Computed values

r2SCAN predicts that an O atom (bonded to 3 Ga; 2.76 Å from the defect) at an O vacancy holding one H (charge -1; as H on metal; the missing O was bonded to 3 Ga and 1 Zn; nearest metals Ga at 1.6 Å, Ga at 1.7 Å, Ga at 2.3 Å, Zn at 2.6 Å and Ga at 3.4 Å) in amorphous gallium-zinc oxide (5:1 Ga:Zn) (remark: such values missed their lab check; a learned potential made the glass; metals trap two of the electrons) has an oxygen-17 quadrupolar coupling C_Q of 6.00 MHz and an asymmetry parameter η of the electric field gradient tensor of 0.15.
r2SCAN predicts that an O atom (bonded to 2 Ga and 2 Zn; 4.00 Å from the defect) at interstitial H (charge +1; as a hydroxyl; nearest metals Zn at 2.4 Å, Zn at 2.5 Å, Zn at 2.5 Å, Ga at 3.0 Å and Zn at 3.0 Å) in amorphous Ga-Zn oxide (Ga:Zn = 1:1) (remark: such values missed their lab check; a learned potential made the glass) has an oxygen-17 quadrupolar coupling C_Q of 1.40 MHz and an asymmetry parameter η of the electric field gradient tensor of 0.77.